DFT results

We ran rev-vdW-DF2 on the band of the Si-O stretch of O bonded to Hf and Si (mixed with the bend of OH bonded to Si; motion of the slab's own bonds; the lower in wavenumber of 2 such; 2 modes per cell) at the reacting site after the step O-H* + O-Hf(NEtMe)3* → (O)2Hf(NEtMe)2* + HNEtMe (earlier: Hf(NEtMe)4 binds at O-H and loses NEtMe as HNEtMe) on a-SiO2 terminated by OH at an areal density of 4.1 nm⁻² (computational cell 1.5 nm² in area) (remark: not checked against measurements; one small patch, and a learned potential made the glass; the product may have lower forms) and found that its surface-normal component of the infrared intensity per cell is 10 km/mol.

We ran rev-vdW-DF2 on the band of the antisymmetric N-H stretch of NH2 bonded to Si (the lower in wavenumber of 2 such; one mode per cell) at the reacting site after the step N-H* + SiMe3(NMe2) → N-SiMe3* + HNMe2 on amorphous Si3N4 with 4.3 NH2/nm² and 4.3 NH/nm² (computational cell 1.2 nm² in area) (remark: not checked against measurements; one small patch, and a learned potential made the glass; the product may have lower forms) and found that its surface-normal component of the infrared intensity per cell is 0.1 km/mol.